Simulation summary

## Ru2FeSn [Fm-3m]
r2SCAN results
volumetric mass density: 10.58 g cm⁻³
formation energy ΔE<sub>cp</sub> relative to the most competing phases: -41 meV per atom
cohesive energy per atom: 5.23 eV per atom
D(E<sub>F</sub>): 0.47 per eV per atom

## AuAg<sub>3</sub>K<sub>2</sub>Te<sub>3</sub> [C2/m, monoclinic]
r²SCAN+rVV10 results
bulk modulus K: 30 GPa

## SnFe<sub>3</sub>O<sub>5</sub>F<sub>3</sub> [Pm, monoclinic]
r²SCAN+U results
mean atomic volume: 11 A^3/atom

## zincblende MgTe
HSE06+D3 results
ΔH<sub>f</sub>: -1.0 eV per atom
experiment: MgTe (wurtzite, P63mc): formation enthalpy -209.3 kJ/mol (298 K)

## Co3Si5 [Cmcm]
r2SCAN results
mean atomic volume: 12 A^3/atom

## MoTi<sub>2</sub>As<sub>5</sub> [Cm, monoclinic]
r²SCAN+rVV10 results
computed band gap: 0.0 eV

## ZrLuCN [R3m, rhombohedral]
r2SCAN results
bulk modulus K: 199 GPa

## ScWGe2 [Immm, no. 71]
r2SCAN results
mean atomic volume: 17 A^3/atom

## MoNSeO<sub>7</sub> [P2<sub>1</sub>/c, monoclinic]
r²SCAN+rVV10 results
ΔH<sub>f</sub>: -1.1 eV per atom

## ordered ZnGeSb<sub>0.25</sub>As<sub>1.75</sub> (3 3 1) surface [F-43m, cubic]
r2SCAN results
specific surface energy: 0.5 J m-2

## MoB<sub>2</sub>O<sub>6</sub> [P1, triclinic]
HSE06 results
computed band gap: 4.3 eV

## AuCuGeSe<sub>3</sub> [Pna2<sub>1</sub>, orthorhombic]
r²SCAN+rVV10 results
mean atomic volume: 23 A^3/atom

## GaCu<sub>5</sub>O<sub>4</sub> [R-3m, rhombohedral]
r2SCAN results
ΔH<sub>f</sub>: -0.8 eV per atom

## Nb8V10Sn5SbH2 [Pmmm], (123) surface
PBEsol results
vacuum work function: 4.0 eV

## FeBi<sub>2</sub>Te<sub>5</sub> [I4/mmm, tetragonal]
r²SCAN+rVV10 results
mean atomic volume: 31 A^3/atom

## AlBiO<sub>3</sub> [Cm, monoclinic]
an optimally tuned hybrid (PBE-based) results
tuned percentage of short-range HF exchange: 22.1 %
mean-square spread of the Wannier orbital chosen for optimal tuning: 1.77 Å²